Calculated properties

The (11-20) face of Fe2Si in P-3m1, No. 164 was studied in r²SCAN, where its specific surface energy equals 2.11 J/m^2.

Within r2SCAN+rVV10, the (10-12) face of NiAs-type TiAs is found to have a specific surface energy of 1.65 J/m^2.

The (131) face of Ga2Ta3Hf in Fmm2, No. 42 was studied in r²SCAN, where its specific surface energy equals 2.45 J/m^2.

The (111) surface of Mg2Te3O8 in C2/c was studied in r²SCAN, where its specific surface energy equals 0.48 J/m^2.